Calculated properties

formula & space group & method & formation energy [eV/atom] \\
\hline
Y3Au3Sb4 & I-43d & r²SCAN & -0.9 \\
CrGeRuO6 & P42nm & r²SCAN+U & -1.8 \\